DFT results

K2MgZn2Se4 (space group C2/m, no. 12) | r2SCAN+rVV10 | highest phonon frequency 301 cm-1 | highest longitudinal phonon frequency at gamma 299 cm-1 | mean phonon frequency 136 cm-1 | Debye temperature of the mean phonon frequency 261 K | widest phonon gap 0 cm-1 | zero point energy 25.3 meV/atom